Calculated properties

Calculations on cubic ScNi₂Ge [Fm3̄m] with r²SCAN yield a formation energy per atom of -0.54 eV/atom. With r²SCAN, we obtain for hexagonal WCo₇ [P6̄m2] a formation energy per atom of 0.16 eV/atom. With r²SCAN, we obtain for tetragonal CuAl₃P₂Te₂ [P4̄m2] a formation energy per atom of -0.55 eV/atom. Calculations on Na2In3Ge [P3m1] with r²SCAN yield a formation energy per atom of -0.20 eV/atom. With HSEsol, we obtain for trigonal AlGeO₃ [P3̄1m] a formation energy per atom of -2.43 eV/atom. With r²SCAN, we obtain for monoclinic Sc₂FeSi₂ [C2/m] a formation energy per atom of -0.72 eV/atom. Calculations on YRhO3 [Pnma] with r²SCAN yield a formation energy per atom of -2.44 eV/atom. With r²SCAN, we obtain for orthorhombic Sr₃Ga₂N₄ [Pnna] a formation energy per atom of -0.79 eV/atom. With vdW-DF-cx, we obtain for rhombohedral Ge₂Te₃ [R3̄m] a formation energy per atom of -0.04 eV/atom. Calculations on monoclinic TlSn₄S₈ [C2/m] with r²SCAN+rVV10 yield a formation energy per atom of -0.48 eV/atom. With r²SCAN, we obtain for rhombohedral W₇Cr [R3̄m] a formation energy per atom of 0.07 eV/atom. Calculations on BeSO4 [I-4] with r²SCANh yield a formation energy per atom of -2.00 eV/atom. Experiment gives it a formation enthalpy of -288.05 kcal/mol (α, 298 K). Calculations on MgCN2 [R-3m] with HSE06 yield a formation energy per atom of -0.63 eV/atom. In experiments on it, the formation enthalpy is -61 kcal/mol (298 K). Calculations on cubic Ba₂NiReO₆ [Fm3̄m] with r²SCAN yield a formation energy per atom of -2.31 eV/atom. With HSE06+D3, we obtain for rhombohedral AlSe [R3̄m] a formation energy per atom of -0.78 eV/atom. Calculations on rhombohedral SrPt(BO₃)₂ [R3̄] with r²SCAN yield a formation energy per atom of -2.22 eV/atom.